Within GGA-PBEsol, the (110) surface of ScNiAl4 in P21/m (7.6 Å film) is found to have a surface energy of 1.77 J m-2.
The (100) surface of Au4InSnSb2 in I4/mmm (14.1 Å film) was studied in HSE06 hybrid DFT (remark: doubtful: it includes the strain energy of another functional's geometry), where its surface energy equals 0.39 J m-2.
Within r2SCAN meta-GGA, a (10-10)-oriented hexagonal Pd6Ge2S surface in P-62m (d_slab = 12.0 Å) is found to have a surface energy of 1.34 J m-2.
Within HSEsol, a (1 0 1)-oriented tetragonal Ti3Ru2 surface in P4/mmm (d_slab = 6.0 Å) (remark: doubtful: it includes the strain energy of another functional's geometry) is found to have a surface energy of 3.06 J m-2.
Within MACE-MPA-0 (machine-learned potential), a (1 0 0)-oriented orthorhombic ScIn3AlN5 surface in Imm2 (d_slab = 6.9 Å) is found to have a surface energy of 1.33 J m-2.
Within r2SCAN meta-GGA, a (10-11)-oriented trigonal SrAg2Te2 surface in P-3m1 (d_slab = 7.1 Å) is found to have a surface energy of 0.20 J m-2.
a (1 0 0)-oriented monoclinic Fe3Pt4Ni2 surface in C2/m (d_slab = 11.8 Å) was studied in HSE06 hybrid DFT (remark: doubtful: it includes the strain energy of another functional's geometry), where its surface energy equals 1.89 J m-2.
a (10-11)-oriented trigonal BaAl2Ti2O8 surface in P-3 (d_slab = 4.1 Å) was studied in SevenNet-l3i5 (machine-learned potential), where its surface energy equals 0.74 J m-2.